Calculated properties

formula	symmetry	system	functional	remark	result
Ba<sub>3</sub>Ca<sub>3</sub>P<sub>2</sub>S<sub>4</sub>	No. 189	-	HSEsol	-	formation energy -1.84 eV atom⁻¹
GaHg<sub>3</sub>La<sub>2</sub>	No. 191	-	DFT-r2SCAN	-	maximum magnetic moment on an individual atom 0.09 μ_B; saturation magnetisation μ_0M_s 0.03 T; magnitude of the spin polarisation of the Fermi-level density of states 15 %; E(lowest non-FM order) − E(FM) 4 meV per magnetic atom
LiSe<sub>2</sub>Y	No. 166	-	DFT-HSE06	-	calculated minimum vertical gap between the valence and conduction bands 3.66 eV
Ba<sub>2</sub>CuO<sub>6</sub>Ta	No. 225	-	DFT-r2SCAN	-	theoretical density 7.79 g cm⁻³; cohesive energy 5.90 eV atom⁻¹
Cl<sub>6</sub>In<sub>2</sub>Sn	No. 225	-	HSEsol	-	calculated minimum vertical gap between the valence and conduction bands 3.80 eV; theoretical density 3.87 g cm⁻³; formation energy with respect to competing phases 132 meV atom⁻¹
AlNiSc<sub>2</sub>	No. 225	-	DFT-r2SCAN	-	theoretical density 4.11 g cm⁻³; formation energy with respect to competing phases 98 meV atom⁻¹; cohesive energy 4.49 eV atom⁻¹; density of states at the Fermi energy 0.54 per eV per atom
AsLi<sub>3</sub>Se<sub>4</sub>	No. 121	-	DFT-r2SCAN	-	average volume per atom 23.9 A^3/atom
ThCBr	C2/m	-	r2SCAN+rVV10	-	average volume per atom 23.5 A^3/atom
BeN<sub>2</sub>Th	No. 166	-	DFT-r2SCAN	-	formation energy -1.47 eV atom⁻¹
Ga<sub>4</sub>Ti<sub>9</sub>V<sub>3</sub>	No. 155	-	DFT-PBEsol	-	calculated energy gap 0.00 eV
Er3Rh5Al2	R-3m	-	DFT-r2SCAN	-	average volume per atom 16.8 A^3/atom
potassium hexafluoroantimonate	No. 225	-	DFT-PBE	-	net magnetic moment μ 0.00 μ_B/atom
Hf<sub>5</sub>Zn<sub>3</sub>	No. 193	-	DFT-r2SCAN	-	theoretical density 11.68 g cm⁻³; formation energy with respect to competing phases 106 meV atom⁻¹; cohesive energy 4.64 eV atom⁻¹; density of states at the Fermi energy 1.06 per eV per atom
Pt<sub>3</sub>S<sub>3</sub>SeTl<sub>2</sub>	No. 6	-	DFT-HSE06	-	calculated energy gap 0.65 eV
MnNi<sub>2</sub>Ta<sub>6</sub>	No. 140	-	DFT-r2SCAN	-	G 73.4 GPa; E 197 GPa
CsHgBr3	P63/mmc	-	r2SCAN+rVV10	-	net magnetic moment μ 0.00 μ_B/atom
Fe2RhSi	F-43m	transition: Curie	PBE linear response, Monte Carlo	-	Curie temperature from linear response 1016 K
AsRhSe<sub>3</sub>	No. 148	-	rev-vdW-DF2	-	net magnetic moment μ 0.00 μ_B/atom
NaSbSr	No. 194	-	DFT-r2SCAN	-	average volume per atom 31.3 A^3/atom
Sn<sub>4</sub>Ti<sub>3</sub>Zr<sub>2</sub>	No. 193	-	DFT-PBE	-	net magnetic moment μ 0.00 μ_B/atom
ClCrSe	No. 59	-	r2SCAN+rVV10	the magnetic order is undecided	maximum magnetic moment on an individual atom 2.82 μ_B; saturation magnetisation μ_0M_s 0.54 T; E(lowest non-FM order) − E(FM) 0.0 meV per magnetic atom
Cs4Ti3F13	I-4m2	-	r2SCAN+U	-	theoretical density 4.10 g cm⁻³; formation energy with respect to competing phases 47 meV atom⁻¹
AgLa	No. 62	-	DFT-r2SCAN	-	G 15 GPa; E 41 GPa
MgN<sub>2</sub>W	No. 194	-	DFT-r2SCAN	-	G 214.2 GPa; E 512 GPa